Task: estimate the r2SCAN+D3(BJ)-ATM result for ZnMgLi2Rb2Se4 in No. 21 (remark: without LO-TO splitting).
Answer: top optical phonon 432 cm-1

Q: What does DFT (PBEsol) give for MgHgZnSe3 in P3m1 (-3% biaxial strain in the (11-20) plane) (remark: without LO-TO splitting)?
A: The top optical phonon is 301 cm-1.

Q: What does SevenNet-0 (machine-learned potential) give for CuTe in P42/mnm (remark: without LO-TO splitting)?
A: The top optical phonon is 194 cm-1.

Task: estimate the DFT (PBEsol) result for MoPt2-type Pt2W (uniaxial strain ∥ [100]: -2.25%, transverse dimensions constant) (remark: without LO-TO splitting).
Answer: top optical phonon 193 cm-1